First-principles data

DFT (LDA) run on V₂HfMoO₈ in Cmm2, (0 1 0) facet, 10.0 Å film (remark: doubtful: it includes the strain energy of another functional's geometry) finished: surface formation energy = 1.14 J/m^2
r²SCAN+SOC run on TaNbMoP₃ in Amm2, (0 1 0) facet, 6.5 Å film (remark: doubtful: it includes the strain energy of another functional's geometry) finished: surface formation energy = 2.35 J/m^2
DFT-r2SCAN run on Y₄PdCu₂Zn in R3̄m, (112̄0) facet, 4.9 Å film finished: surface formation energy = 1.12 J/m^2
DFT-PBEsol run on NpFe₂Si₂ in I4/mmm, (1 0 0) facet, 7.8 Å film (remark: doubtful) finished: surface formation energy = 2.36 J/m^2